* Co3Ir2Ga4Al2 [P-3m1], (0001) surface, no spin: GGA-PBEsol E_vac − E_F 4.5 eV
* SrRu2Al2B [P4/mmm], (001) surface: r²SCAN E_vac − E_F 2.4 eV